Simulation summary

Task: estimate the hybrid DFT (HSE06) result for the As–Li complex (As_N–Li_Ga) in wurtzite gallium nitride (charge +1, spin 1/2, about C1 symmetry, nucleus: Ga with 4 N at 1.90 to 1.97 Å, 3.22 Å from the atom with the most spin) (remark: a lower, rearranged state exists).
Answer: ⁶⁹Ga quadrupolar coupling constant CQ -14.4 MHz, quadrupolar asymmetry parameter ηQ 0.45, site spin magnetisation (Voronoi-cell integration) -0.002 electrons, local s-channel spin population (PAW-sphere projection) -0.001 electrons and p-orbital spin population in the atom's PAW sphere -0.003 electrons